Computed values

[hybrid DFT (HSE06)] ScTiO (space group P4/nmm): theoretical E_g = 0.00 eV
[r²SCAN+D4+SOC] Au₅Cu₄Ga₂(100) surface (space group C2/m), 8.5 Å film: density of electronic states g(E) within roughly 0.2 eV on either side of the Fermi level = 0.281 states/eV per atom
[OFR2] ScPdGa4 (space group P21/m), Pb substituting for Ga (10-fold site), 1 in 16: density of electronic states g(E) within roughly 0.4 eV on either side of the Fermi level = 0.325 states/eV per atom
[hybrid DFT (HSE06)] Cd₂Zn₄STe₂Se₃ (space group Cm): theoretical E_g = 1.80 eV
[DFT-PBEsol] InNiO₃(001) surface (space group Pnma), 5.1 Å film: ionisation energy = 5.77 eV
[HSE06+D3(BJ)] TiZrSeO₅ (space group Pm) (remark: doubtful): theoretical E_g = 0.25 eV
[DFT (r2SCAN)] La₂MoO₅ (space group I4/m), molybdenum-site antimony, 1 in 4: cell length a = 8.954 Å, c lattice constant = 6.136 Å, average of the 4 shortest interatomic distances from the doping site = 1.971 Å, relative change in volume per atom = 1.140 %
[DFT (r2SCAN)] MgAg8Sn2 (space group C2/m), (001) surface, 12.7 Å film: mean distance to the closest neighbouring atom = 2.859 Å, z_max − z_min of the slab's atomic positions = 11.65 Å, minimum interatomic distance = 2.736 Å